According to rev-vdW-DF2//r²SCAN+rVV10, the etch step (*O)2Si(OH)2 + H2O(g) → (*O)Si(OH)3 + *OH (H2O breaking the Si-O back bond, with a neighbouring group of the surface as the proton's relay; once the site has reacted with 1 H2O) on a-SiO2 with a free-OH surface coverage of 1.4 groups/nm² (Si center with Si-O distances of 1.61, 1.63, 1.63 and 1.64 Å before reaction, 1.63 Å bond cleaved, 1.45 nm² simulation cell) (remark: not checked against measurements; one patch of a glass that a learned potential made; one site of one small amorphous model; the surface is metastable, as it has a lower form) has an adsorption energy ΔE_ads of the unreacted species (more negative = more strongly bound) of -0.66 eV and an E(product) − E(separated reactants) at the best site found of -0.71 eV.